formula, case, theory, remark, result
low-cristobalite SiO2(101) (single-silanol coverage: 4.9 nm⁻²), "band of the skeletal bend at CH bonded to two C and Ru (mixed with the bend of CH bonded to two C and Ru; skeletal bend at Ru bonded to five C and two O; the higher in wavenumber of 2 such; one mode per cell) at the reacting site after the step O-H* + RuCp2 → O-Ru(C5H5)* + CpH, 1.6 nm² surface cell", r²SCAN+rVV10, not checked against measurements; the product may have lower forms, IR intensity per cell from the dynamic dipole normal to the surface 2.1 km/mol
"H-capped silicon (100)-(2×1) surface, one H on each atom of the dimers", "SiH3(NSi2H6) adsorbed, surface cell area 1.18 nm²", ωB97M-V//r²SCAN+rVV10, not checked against measurements, molecular adsorption energy (negative if bound) -0.58 eV
5-layer stack of BN in Ab Bc Ab Bc Ab stacking, "stacking listed bottom to top, anions in uppercase", HSE06 on r²SCAN+rVV10 geometries, not checked against measurements, conduction band minimum at M relative to the top vacuum level -0.963 eV; fraction of the CBM state localized on layer 1 from the bottom 4 %; fraction of the CBM state localized on layer 2 from the bottom 30 %; fraction of the CBM state localized on layer 3 from the bottom 30 %; fraction of the CBM state localized on layer 4 from the bottom 30 %; fraction of the CBM state localized on layer 5 from the bottom 4 %
Ga2Se3 monolayer in the α-In2Se3 structural family, "at +2% biaxial strain, uniform polarization reversal at fixed lattice, starting with the fourfold metal below and sixfold above, s is the path length over all atoms", r²SCAN+rVV10, not checked against measurements, energy relative to the start at s = 0.29 Å 4.0 meV per 5-atom cell; energy relative to the start at s = 0.58 Å 12.8 meV per 5-atom cell; energy relative to the start at s = 0.88 Å 20.9 meV per 5-atom cell; energy relative to the start at s = 1.13 Å 22.1 meV per 5-atom cell; energy relative to the start at s = 1.48 Å 14.4 meV per 5-atom cell; energy relative to the start at s = 1.74 Å 6.6 meV per 5-atom cell
"Si0.5Ge0.5(100)-(2×1), with one H on each dimer atom", "etch step (*Si)2(*SiH)GeH + H2O2(g) → (*Si)2GeH(OH) + *SiH(OH) (H2O2 breaking the Ge-Si dimer bond), at a site where one Ge atom starts bonded to H at 1.54, Si at 2.40, Si at 2.41, Si at 2.44 Å, 1.22 nm² cell", ωB97M-V//r²SCAN+rVV10, not checked against measurements; one random arrangement of the alloy, energy change from the separated reactants to the product -4.69 eV
"single Mo atom on S-deficient freestanding monolayer GaS, one S atom removed from the top surface", -, r²SCAN+rVV10, "not checked against measurements; a trap on the path costs more to leave; from below, a trap on the path costs more to leave; assumes that the spin changes freely", "E_a for penetration of the sheet from above, from the landing site 2.17 eV; ΔE‡ for upward passage through the sheet, relative to the landing site on the lower face 0.70 eV"
"MgO/BeO superlattice (rock salt, (110) orientation)", "2/2 stacking of cation planes, fully relaxed cell, P1 symmetry, pseudocubic setting a ≤ b", DFT (PBEsol), the same calculation in PBEsol on the r2SCAN+rVV10 structure missed its lab check; the rock-salt cell is probably only metastable, ion-clamped dielectric constant in the a direction 3.13; high-frequency dielectric constant along b 3.12; cc component of the high-frequency dielectric tensor ε_∞ 3.12
bond scission of adsorbed SiBr3N(CH3)2 that gives N(CH3)2* and SiBr3* on Si-terminated WSi2(112) with the tetragonal crystal structure, -, RPBE//rev-vdW-DF2, "the saddle is mainly another motion than the bond's breaking; further bonds break past the saddle; the reactant is unbound in this method, so this means little", E_a from the adsorbed reactant 0.82 eV